First-principles data

Ba8SrAu4ZrO16 in P1, #1, element: Au by r2SCAN, with a core hole → mean Au 4f7/2 binding energy with a core hole 84.63 eV, range of the Au 4f7/2 binding energies over the sites 1.60 eV